formula & system & theory & remark & quadrupole coupling eQVzz/h of ¹⁴N [MHz] & net spin on the atom (in its Voronoi cell) [electrons] \\
\hline
β-silicon nitride & P substitutional on Si paired with an O substitutional on N (PSi–ON), charge +1, spin 1/2, on the N site with 3 Si at a mean 1.73 Å, about Cs symmetry, nucleus: N with 1 P at 1.65 Å and 2 Si at 1.78 Å, 1.65 Å from the atom with the most spin & r2SCAN on HSE06 geometries & this charge is never the stable one & -2.32 & 0.133 \\